DFT results

r²SCAN predicts that pyrochlore Ir2In2O7 has a volume of 11.4 Å³/atom.
WC gives iodine on the tellurium site (site 2 of 2) in Zn5STe4 (space group Cm) (1/12 substitution) (remark: doubtful: it includes the strain energy of another functional's geometry) a substitution energy of 0.91 eV.
LDA gives Y2Ni3ZnGa4 (space group P-4m2) a density of states within about 0.4 eV of the Fermi level of 0.626 states/eV per atom.
GAM gives platinum on the nickel site (next to 4 Ni and 8 Zn) in Zn3Ni4Fe (space group P4/mmm) (Pt doping level: 25%) a density of states within about 0.4 eV of the Fermi level of 0.530 states/eV per atom, a spin polarisation near the Fermi level of -41.99 %, a net spin moment of the cell of 3.88 μB and a largest spin moment on one atom of 3.016 μB.
PBEsol+U+SOC gives a (001)-cut slab of ZnSr2Ba2 (thickness: approx. 13 Å, indexing: ordered cell, substitution: La for outermost Sr) a work function of 2.80 eV.
r2SCAN-L gives In4AlN5 (space group R3m) a calculated gap between filled and empty levels of 0.116 eV.
HSE06 predicts that PdPtZrMg (space group F-43m) (remark: doubtful: it includes the strain energy of another functional's geometry) has a formation energy of -0.98 eV/atom.
HLE17 predicts that Ba substituting for La in MgLa2ZrO6 (space group P21/c) (1 in 8) has a net spin moment of the cell of 1 μB and a largest spin moment on one atom of 0.310 μB.
MS-PBEl gives Sn2GeSiO8 (010) (space group Imm2) (film thickness 9.7 Å) an electron affinity of 5.67 eV.
HISS predicts that lead on the magnesium site in Ga2Ru3Mg3B (space group P31m) (1/9 substitution) has a density of states within about 0.4 eV of the Fermi level of 0.179 states/eV per atom.
HISS predicts that bismuth on the selenium site (next to 1 Sn and 2 Ta) in a sheet of SnTaSSe3 (Bi doping level: 16.7%) (remark: doubtful) has a work function of 5.29 eV.
vdW-DF3-opt2 predicts that Sc2SbS (space group Pmmn) has a calculated band gap of 0.00 eV.
PBEsol predicts that cadmium on the gallium site (site 2 of 2) in Ga2AgSe4 (space group I-4) (1/10 substitution) has a substitution energy of 1.01 eV.
PBEsol predicts that Ti2TaAlIr4Co8 (space group Fmm2) has a net magnetic moment of 0.16 μB/atom.
HSE06 predicts that a (10-11) film of Nb6Ni7 (about 8 Å thick) has a calculated band gap of 0.00 eV.
LDA predicts that W3NbS3Se5 (space group Pm) has a density of states within about 0.4 eV of the Fermi level of 0.270 states/eV per atom.